Simulation summary

Crystal & Case & Functional & Remark & Shortest lattice parameter of the pseudocubic cell [angstrom] & Intermediate edge length of the pseudocubic cell [angstrom] & Longest edge of the pseudocubic cell [angstrom] \\
\hline
tetragonal (P42/nmc) HfO$_2$ co-doped with 6.25 at.% Ba and 6.25 at.% W (cation basis) & stress-free, one quasi-random Hf28Ba2W2O64 cell & PBEsol & not checked against measurements; the tetragonal cell is distorted, and is tetragonal only on average & 5.114 & 5.137 & 5.192 \\
Hf$_{0.5}$Zr$_{0.5}$O$_2$:Sr (Pca2₁, 3.12% cation-site substitution, 1.56% of O sites vacant for charge balance) & clamped to the polar phase's (111) plane at +2% biaxial strain, in its own lowest orientation, one quasi-random Zr16Hf15SrO63 cell & PBEsol & not checked against measurements & 5.083 & 5.111 & 5.295 \\
Hf$_{0.5}$Zr$_{0.5}$O$_2$:Ca (Pca2₁, 6.25% cation-site substitution, 3.12% of O sites vacant for charge balance) & clamped to the polar phase's (001) plane at -2% biaxial strain, in its own lowest orientation, one quasi-random Hf15Zr15Ca2O62 cell & PBEsol & not checked against measurements & 4.939 & 5.144 & 5.277 \\
monoclinic (P21/c) Hf0.5Zr0.5O2 with Ag on 6.25% of the cation sites and compensating vacancies on 4.69% of the O sites & stress-free, one quasi-random Hf15Zr15Ag2O61 cell & LDA & not checked against measurements & 5.075 & 5.150 & 5.251 \\
polar orthorhombic (Pca21) ZrO2 with Y on 12.5% of the cation sites and compensating vacancies on 3.12% of the O sites & clamped to the polar phase's (001) plane at 0% biaxial strain, in its own lowest orientation, one quasi-random Zr28Y4O62 cell & r2SCAN & not checked against measurements & 5.112 & 5.166 & 5.298 \\
Hf$_{0.5}$Zr$_{0.5}$O$_2$:Y (Pca2₁, 12.5% cation-site substitution, 3.12% of O sites vacant for charge balance) & clamped to the polar phase's (111) plane at +2% biaxial strain, in its own lowest orientation, one quasi-random Hf14Zr14Y4O62 cell & r2SCAN & not checked against measurements; the best-oriented polar phase is strongly distorted & 5.137 & 5.164 & 5.296 \\
tetragonal (P42/nmc) Hf0.5Zr0.5O2 with Al on 6.25% of the cation sites, Ti on 3.12% of the cation sites and compensating vacancies on 1.56% of the O sites & stress-free, one quasi-random Zr15Hf14Al2TiO63 cell & r²SCAN+rVV10 & not checked against measurements; the tetragonal cell is distorted, and is tetragonal only on average & 5.052 & 5.059 & 5.194 \\
HfO$_2$:Sc (Pca2₁, 12.5% cation-site substitution, 3.12% of O sites vacant for charge balance) & clamped to the polar phase's (111) plane at +2% biaxial strain, in its own lowest orientation, one quasi-random Hf28Sc4O62 cell & LDA & not checked against measurements & 5.018 & 5.046 & 5.191 \\
tetragonal (P42/nmc) Hf$_{0.5}$Zr$_{0.5}$O$_2$ co-doped with 6.25 at.% La and 6.25 at.% Ta (cation basis) & clamped to the polar phase's (001) plane at +2% biaxial strain, in its own lowest orientation, one quasi-random Hf14Zr14La2Ta2O64 cell & LDA & not checked against measurements; the tetragonal cell is distorted, and is tetragonal only on average & 5.110 & 5.135 & 5.320 \\
antipolar orthorhombic (Pbca) ZrO2 with Ca on 6.25% of the cation sites and compensating vacancies on 3.12% of the O sites & clamped to the polar phase's (111) plane at 0% biaxial strain, in its own lowest orientation, one quasi-random Zr30Ca2O62 cell & r²SCAN+rVV10 & not checked against measurements & 5.049 & 5.130 & 5.261 \\
HfO$_2$ (tetragonal, P42/nmc) with 1.56% of the anions replaced by S & stress-free, Hf32O63S cell & LDA & not checked against measurements; the tetragonal cell is distorted, and is tetragonal only on average & 5.036 & 5.046 & 5.150 \\
non-polar orthorhombic HfO$_2$ (space group Pbcn) co-doped with 9.38 cat.% Ga and 9.38 cat.% V & stress-free, one quasi-random Hf26Ga3V3O64 cell & r2SCAN & not checked against measurements & 4.842 & 5.137 & 5.695 \\